We ran rev-vdW-DF2 on the band of the antisymmetric W-O stretch of O bonded to three W (the higher in wavenumber of 2 such; 8 modes per cell) on W(110)-(2×1)-O with O in threefold hollows at half-monolayer coverage (cell area 1.1 nm²) (remark: not checked against measurements) and found that its absolute IR intensity A per cell (E-field perpendicular to the surface) is 0.8 km/mol.
We ran LAK on r2SCAN geometries on an O atom (bonded to 2 Ga and 1 Zn at 1.84 to 2.11 Å) in amorphous gallium zinc oxide with an atomic Ga:Zn ratio of 5:1 (sample 4, generated by quenching, no defect introduced) (remark: such values missed their lab check; a learned potential made the glass) and found that its ¹⁷O quadrupolar coupling constant C_Q is 3.55 MHz.
We ran r²SCAN on B bound to the Zr vacancy in zirconium mononitride (No. 225) (remark: not checked against measurements) and found that its log₁₀(N_vac/N_host) for a trapped B fraction of 0.5 at T = 100 °C is -16.6, its log₁₀(N_vac/N_host) for a trapped B fraction of 0.5 at T = 400 °C is -9.3 and its log₁₀(N_vac/N_host) for a trapped B fraction of 0.5 at T = 800 °C is -5.9.
When Ag segregant at the coincidence interface between Rh(111) and β-Si3N4(0001) (most stable site, solute coverage 1 atom per 1.56 nm², 25:3 coincidence cell, 30° rotation, Si3N4 strained 2% and 2%) is calculated with r²SCAN (remark: an idealized interface, with no sites tried inside the Si3N4), the solute-to-nearest-Rh distance for the Ag solute is 2.68 Å, the solute-to-nearest-Si distance for the Ag solute is 2.84 Å, the solute-to-nearest-N distance for the Ag solute is 2.86 Å, the Bader charge of the Ag solute is 0.16 e and the Voronoi volume of the Ag solute is 15.9 Å3.
We ran LAK on r2SCAN geometries on an O atom (bonded to 1 Ga and 3 Zn; 3.20 Å from the defect) at an O vacancy holding one H (charge -1; as H on metal; the missing O was bonded to 2 Ga and 1 Zn; nearest metals Ga at 1.9 Å, Zn at 2.1 Å, Ga at 2.6 Å, Zn at 3.0 Å and Zn at 3.1 Å) in amorphous Ga-Zn oxide (Ga:Zn = 1:1) (remark: such values missed their lab check; a learned potential made the glass; metals trap two of the electrons) and found that its ¹⁷O quadrupolar coupling constant C_Q is -2.09 MHz.
We ran LAK on r2SCAN geometries on an In atom (bonded to 6 O; 2.69 Å from the defect) at interstitial H (charge +1; as a hydroxyl; nearest metals Ga at 2.4 Å, In at 2.7 Å, Ga at 3.0 Å, Zn at 3.1 Å and Ga at 3.4 Å) in non-crystalline In–Ga–Zn oxide with [In]:[Ga]:[Zn] = 1:4:1 (remark: such values missed their lab check, which had only other elements; a learned potential made the glass; the sign means little, as η is near 1) and found that its quadrupole coupling constant C_Q of ¹¹⁵In is -128 MHz.
We ran BEEF-vdW on rescaled rev-vdW-DF2 geometries on Rh in place of one Al atom 5.4 Å below the Al-terminated Al3Ti(110) surface (remark: the same calculation in rev-vdW-DF2 missed its lab check on pure metals) and found that its substitution energy of Rh for Al relative to bulk Rh and bulk Al is -0.27 eV.
When the Mo/o-HfO2/Mo stack in short circuit ((001)-oriented Pca2_1 film, (110)-oriented metal) (8 cation planes thick, bcc Mo strained to fit the film, abrupt single-domain model, polarization counted from cubic fluorite, with 1/2 H added for each outermost cation at its top interface, polarized toward the top interface) is calculated with LDA on r2SCAN+rVV10 geometries (remark: not checked against measurements; includes any change in the interface's reconstruction), the energy of hydrogenating the interface from its stoichiometric state, referenced to H2 at 0 K, uncorrected is -0.89 eV per H added.
We ran harmonic transition-state theory on optB88-vdW//rev-vdW-DF2 on the elementary step CH3CH(CH2)NH2* + * → CH2CH(CH2)NH2* + H* on NiAl(100) with Al termination (remark: the same calculation in rev-vdW-DF2 missed its lab check on barriers) and found that its 200 °C forward rate constant, log10(k/s⁻¹) is -1.3, its 300 °C forward rate constant, log10(k/s⁻¹) is 1.1, its 400 °C forward rate constant, log10(k/s⁻¹) is 2.8 and its log₁₀(k_−1/s⁻¹), reverse step, per site with θ = 1 for each reacting adsorbate, T = 300 °C is -3.3.
We ran HSEsol on Al on Si's site next to As on Si's site in alpha-quartz SiO2 (P3221) (in its lowest form at each charge) (remark: the supercell may bias an open shell's anisotropy; not checked against measurements) and found that its minimum eigenvalue of the elastic dipole tensor P(q = +1), electron chemical potential at the VBM (positive for a defect that expands the host) is -1.5 eV, its elastic dipole tensor, middle principal component, q = +1, E_F at VBM, positive if the defect expands the lattice is -0.4 eV and its most positive principal value of the elastic dipole tensor for charge state +1, Fermi level pinned at the VBM (positive for an expansive defect) is 2.5 eV.
We ran rev-vdW-DF2 on the band of the antisymmetric Si-N stretch of NH2 bonded to two Si (one mode per cell) at the reacting site before the step N-MoF5* + N2H4 → N-MoF4(NHNH2)* + HF (earlier: MoF6 binds at N-H and loses F as HF; one surface proton had also moved) on β-Si3N4(0001) (NH2: 6.0 nm⁻², NH: 6.0 nm⁻²) (cell area 1.5 nm²) and found that its mean bond distance of the stretching bonds is 1.832 Å.
When a shorted metal-ferroelectric-metal structure of Pca2_1 ZrO2(001) with N-terminated TiN(111) as top and bottom electrodes (8 cation layers, rock-salt TiN strained to match the film, abrupt interfaces, single domain, polarization referenced to cubic fluorite) is calculated with PBEsol on r2SCAN+rVV10 geometries (remark: the same calculation in HSE06 missed its lab check; an electrode reconstructed), the electron injection barrier at the electrode from which the polarization points away is 2.07 eV, the n-type SBH (polarization into the interface) is 3.59 eV, the p-type SBH (polarization away from the interface) is 1.82 eV and the hole SBH at the interface on the head side of the polarization vector is 0.29 eV.
When As on Ga's site with added H near the interface of Al2O3 on As-terminated In0.5Ga0.5As(001) (distance from interface 1 2.3 Å, within In0.5Ga0.5As, upper (001) face ending in As and adjoining Al2O3) is calculated with TASK (remark: one site in one model; shallow levels aren't counted), the stable charge state at the VBM of In0.5Ga0.5As is 1 e and the stable charge state at the CBM of In0.5Ga0.5As is -1 e.
We ran PBEsol ΔSCF on r2SCAN+rVV10 geometries on a C atom (in CH3; bonded to 3 H, and to Zn of the surface) of reacted AlMe3 (split into C2H6Al (on O) and CH3 (on Zn)) on (0001) face of wurtzite-structure ZnO after hydroxylation, carrying 5.6 OH bridges per nm² (coverage = 0.92/nm2) (remark: its lab check passed, but had no case like this; the slab has an unscreened polarization field; the slab's own field lowers the top's lines by roughly 0.2 eV against the substrate's; other products may be lower) and found that its C 1s core ionization energy (relative to the vacuum level of the surface with no adsorbate, calibrated using one experimental peak) is 286.56 eV.
We ran r²SCAN on cleavage along a (111) plane decorated with H interstitials in metallic rhodium (No. 225) (H areal density 31.98 nm⁻², i.e. 2 per 2D primitive cell, uncharged cell, interlayer spacing 2.19 Å at the cut) (remark: the guests' form in the crystal is probably only metastable) and found that its ideal work of separation (rigid, fully separated) is 2.690 J/m².
When a Cd-for-C substitution in vanadium aluminium carbide (No. 194) is calculated with r²SCAN, the μ(Cd) is 0 μB, the relaxation volume ΔV_rel is 24.2 Å3, the d_min(Cd-V) is 2.34 Å and the d_min(Cd-Al) is 2.95 Å.
When an interstitial Sn atom in porous organosilicate glass (SiCOH) with two methyls per three Si atoms (total charge 0, sample mean over the set of cells) is calculated with r²SCAN (remark: not checked against measurements; the glass is a bond-switching model), the migration barrier over 10 Å from the lowest-energy site is 2.11 eV.
When GaN(0001) carrying 0.75 F per outermost Ga atom, with 1.9 N/nm² each replaced by 3 F (1.05 nm² surface cell) is calculated with r2SCAN+rVV10 (remark: the polar slab has an unscreened field), the mean QTAIM (Bader) atomic charge of added F bonded to 2 Ga is -0.76 e and the average F-Ga distance for added F with 2 bonded Ga neighbors is 1.977 Å.
When an H atom in an interstitial position near the boundary between orthorhombic Hf0.5Zr0.5O2(100) and amorphous SiO2 (6.4 Å into the amorphous SiO2 from interface 1, bonded to 1 O at charge +1, bonded to 1 Si at charge -1, Fermi level at the VBM of orthorhombic Hf0.5Zr0.5O2, against H2 molecules) is calculated with HSE (remark: one site in one model; its depth differs with its charge; not checked against measurements), the formation energy for a defect charge of -1 is 6.10 eV.
When an adatom of vanadium on free-standing monolayer 2H-WS2 is calculated with HSE (remark: a hybrid suits the metal reservoir poorly; not checked against measurements), the ΔH_f(q = 0) vs bcc V is 2.44 eV.
When the band of the Ge-B stretch of BH2 bonded to Ge and Si (mixed with the wag of BH2 bonded to Ge and Si; bend of SiH bonded to B and two Si; the higher in wavenumber of 2 such; one mode per cell) at the reacting site after the step BH3(g) → BH2* + H* (at the two atoms of one dimer (bare Si and bare Ge)) on otherwise H-covered Si(001)-2×1 (2.4 nm² cell) is calculated with GGA-PBEsol (remark: other bonds also changed, which the equation doesn't show; the product may have lower forms), the mean bond distance of the stretching bonds is 1.985 Å.
When the gas-phase dissociation SbCl3(NHMe2)⁻ → SbCl2(NHMe2) + Cl⁻ is calculated with ωB97M-V//ωB97X-D3(BJ) (remark: not checked against measurements), the D(0 K) is 1.50 eV.
When the band of the antisymmetric deformation of CH3 bonded to C (2 modes per cell) at the reacting site after the step O-H* + Ru(EtCp)(dmpd) → O-Ru(EtCp)* + Hdmpd (dmpd = 2,4-dimethylpentadienyl) on hydroxylated (-111) face of monoclinic-phase HfO2 with singly coordinated OH at 2.3 nm⁻² and bridging OH at 2.3 nm⁻² (cell area 1.3 nm²) is calculated with GGA-PBEsol (remark: not checked against measurements; the product may have lower forms), the absolute IR intensity A per cell (E-field perpendicular to the surface) is 4.0 km/mol.
When an interstitial H atom in wurtzite beryllia (No. 186) (total magnetic moment 1 μB for q = 0 and 0 μB for q = -1) is calculated with HSE06 + one-dimensional multiphonon theory (remark: one charge is never the lowest (negative U); other routes probably dominate; such values missed their lab check badly, and real capture can be far faster), the hole capture cross-section σ_p at 300 K via direct multiphonon emission, defect charge q = -1 before capture is 3e-18 cm², the hole capture cross-section σ_p at 150 K via direct multiphonon emission, defect charge q = -1 before capture is 5.1e-18 cm², the hole capture cross-section σ_p at 450 K via direct multiphonon emission, defect charge q = -1 before capture is 3.4e-18 cm², the direct multiphonon rate coefficient for hole capture at T = 300 K into the defect with initial charge q = -1 is 2.9e-11 cm³/s and the thermal activation energy of σ_p near 300 K, hole capture by the defect in charge state -1 is -0.01 eV.
We ran ωB97M-V/C-PCM//B3LYP-D4 on the aqueous cleavage of the Si-Si bond of Si(SiH3)(OH)2-SiH3 (a cluster model of silicon) by HF (4 further explicit waters, etchant at 1 mol/L, associative path) (remark: this method missed its lab check) and found that its ΔG‡ at 25 °C (maximum rise in G from the reactants or any prior minimum) is 78.9 kJ/mol and its log10 of the reaction rate per bond in 1/s from the Eyring equation at 25 °C with 1 M etchant is -1.0.
When hafnium disulphide (No. 164) (1T polytype, pulled in tension in the [10-10] direction, other stresses relaxed) is calculated with r2SCAN+rVV10, the dilatation at 1% applied strain in tension is 0.6 %, the dilatation at 2.5% applied strain in tension is 1.6 %, the dilatation at 5% applied strain in tension is 3.1 %, the dilatation at 7.5% applied strain in tension is 4.7 %, the dilatation at 10% applied strain in tension is 6.0 % and the dilatation at 12.5% applied strain in tension is 7.3 %.
We ran r2SCAN+rVV10 on 4H-SiC(000-1), with one H on each top C atom, after adsorbing 6.1 HF per nm² (0.98 nm² cell) (remark: a rebuilt layer, which a real surface needn't reach; on the hexagonally stacked one of this polytype's two terraces) and found that its mean Bader charge before the modification, lifted surface Si bonded to 3 F of the added atoms is 2.91 e, its mean Bader charge after the modification, lifted surface Si bonded to 3 F of the added atoms is 3.27 e, its average length of the intact Si–C back bonds before surface modification (lifted surface Si bonded to 3 added F) is 1.873 Å and its mean interatomic distance r(Si–C) in the modified structure for intact back bonds of outward-displaced surface Si coordinated by 3 added F is 1.827 Å.
We ran HSE on a complex of a La-for-Al substitution and an interstitial Cu atom in sapphire (aluminium oxide) (charge 0, spin 1/2, about C1 symmetry, nucleus: Cu with 3 O at 1.95 to 2.00 Å and 1 Al at 2.17 Å, part of the defect and with the most spin) (remark: not checked against measurements; this charge is never the stable one) and found that its nuclear quadrupole coupling constant e²qQ/h of ⁶³Cu is 14.7 MHz and its EFG asymmetry parameter η is 0.38.
We ran HSE06 on r2SCAN geometries on a Ga atom (bonded to 5 O; 3.97 Å from the defect) at an O vacancy with one H 3.4 Å away (charge -1; as H on metal; the missing O was bonded to 3 In and 1 Zn; the metals nearest to the vacant site are Ga at 1.6 Å, In at 1.7 Å, In at 2.4 Å, Zn at 3.0 Å and In at 3.6 Å) in amorphous In-Ga-Zn oxide (In:Ga:Zn = 2:1:1) (remark: such values missed their lab check; a learned potential made the glass; metals trap two of the electrons, and in HSE06 such forms are almost never as stable as charge +1; the sign means little, as η is near 1) and found that its ⁷¹Ga NMR quadrupolar coupling parameter C_Q is 9.7 MHz.
When an O atom (bonded to 3 Ga at 1.84 to 2.01 Å) in a-Ga2O3 (sample 7, generated by quenching, no defect introduced) is calculated with LAK on r2SCAN geometries (remark: such values missed their lab check; a learned potential made the glass), the ¹⁷O quadrupolar coupling constant C_Q is 6.34 MHz.
We ran ωB97M-V//ωB97X-D3(BJ) on the gas-phase dissociative ionization e⁻ + Ge(SMe)4 → Ge(SMe)3 + SMe⁺ (rearranged) + 2 e⁻ (remark: not checked against measurements) and found that its 0 K thermochemical threshold energy is 10.96 eV.
We ran r²SCAN on amorphous SiO2 with one added W atom (q = +1, average of the lowest-energy sites of the cells) (remark: this method missed its lab check; a learned potential made the glass) and found that its minimum interatomic distance to W is 1.88 Å.